- In<sub>3</sub>P<sub>2</sub>As in Imm2: PET-OMAD-S (machine-learned potential) Debye temperature from elastic wave velocities 269.1 K
- monoclinic Ca4PSbBr2 in P2/m, constrained to the Ca4PAsBr2 lattice: HISS calculated direct band gap 1.562 eV
- Ga<sub>2</sub>At<sub>3</sub> in I4<sub>1</sub>/amd, (110) biaxial strain, ε = -1.5%: TPSS (remark: doubtful) DOS near E<sub>F</sub> (about ±0.2 eV) 0.153 states/eV per atom
- MgScZr in I4mm: r2SCAN cell parameter a 3.263 Å, cell parameter along the c axis 13.22 Å, mass per unit volume 3.788 g/cm^3, mean nearest-neighbour distance 3.148 Å
- CoCuPd<sub>8</sub> in Cmmm, P = 9 GPa: r2SCAN net magnetic moment μ 0.45 μB per atom
- HfZr2Se3Te3 in P3m1, at 1.5 GPa: rev-vdW-DF2 cell volume per atom 26.8 Å³/atom
- AuSiAs in R3m: HSE06 calculated direct band gap 1.997 eV
- ZrTiNbAu in P4mm: rSCAN DOS near E<sub>F</sub> (about ±0.2 eV) 1.005 states/eV per atom
- GaAlSb<sub>2</sub> in Pmm2: PBEsol lowest zone-centre optic mode frequency (negative when imaginary) 43.86 cm⁻¹
- Rb2BeCdAs2 in P-4m2: PBEsol+SOC (remark: doubtful: the gap is so narrow that the bands may be inverted) effective mass of electrons 0.07 m_0
- MgLi<sub>5</sub> in P-62m, fixed MgSn<sub>5</sub> cell: PBEsol mean nearest-neighbour distance 3.248 Å, ⟨d<sub>NN</sub>⟩ (Li site, 12-fold coordination) 3.299 Å
- AlIn<sub>2</sub>GaO<sub>6</sub> in P-6m2, fixed ScIn<sub>2</sub>GaO<sub>6</sub> cell: PET-OMat-S (machine-learned potential) lowest zone-centre optic mode frequency (negative when imaginary) 80.27 cm⁻¹
- CsLiGeF<sub>6</sub> in P312: AK13 calculated VBM–CBM gap 8.45 eV
- V<sub>2</sub>MoCu in P4/mmm: PBEsol Debye temperature from elastic wave velocities 448.9 K
- 2H-tin disulfide in P-3m1, -0.8% [11-20] uniaxial strain: HSE06+BSE E<sub>B</sub> of the lowest-lying direct exciton 0.321 eV
- GeSi<sub>4</sub>C<sub>4</sub>Sn in I-4: PET-OMat-S+D3(BJ) (machine-learned potential) incompressibility 158 GPa